DFT results

RPBE ΔSCF on r²SCAN+rVV10 geometries run on p(2×2)-O/Ir(111) (0.25 ML, fcc hollow), Si atom (bonded to 3 H and N; one of 3 alike) of intact adsorbed trisilylamine, θ = 0.98 nm⁻² (remark: not checked against measurements; at best metastable, as a reacted form is lower) finished: core-level Si 2p3/2 binding-energy shift (relative to Si bonded to 3 H and N in gaseous SiH3(NSi2H6), after adding the adsorbate-free surface's work function) = -1.01 eV